Calculated properties

| formula | space group | functional | result |
|---|---|---|---|
| NbVF6 | P-1 | r²SCAN+U | centroid of the Nb-projected phonon DOS 251 1/cm; centroid of the V-projected phonon DOS 267 1/cm; centroid of the F-projected phonon DOS 279 1/cm |
| Y4IrIn | F-43m | r2SCAN | centroid of the Y-projected phonon DOS 124 1/cm; centroid of the Ir-projected phonon DOS 88 1/cm; centroid of the In-projected phonon DOS 97 1/cm |
| ZnGaAlSe4 | I-4 | r2SCAN | centroid of the Zn-projected phonon DOS 142 1/cm; centroid of the Ga-projected phonon DOS 177 1/cm; centroid of the Al-projected phonon DOS 315 1/cm; centroid of the Se-projected phonon DOS 153 1/cm |
| terbium formate (Tb(HCO2)3) | R3m | r2SCAN | centroid of the Tb-projected phonon DOS 131 1/cm; centroid of the H-projected phonon DOS 1680 1/cm; centroid of the C-projected phonon DOS 920 1/cm; centroid of the O-projected phonon DOS 496 1/cm |